Simulation summary

DD-PBE0 on HSE06 geometries gives phosphorus substituting for aluminum (P_Al) in corundum (aluminum oxide) (charge -3, spin 1/2, about C1 symmetry, nucleus: Al with 6 O at 1.83 to 1.98 Å, 4.49 Å from the atom with the most spin) (remark: this charge is never the stable one) a ²⁷Al quadrupolar coupling constant of -2.83 MHz and a N↑ − N↓ in the atom's Voronoi cell of 0.005 electrons.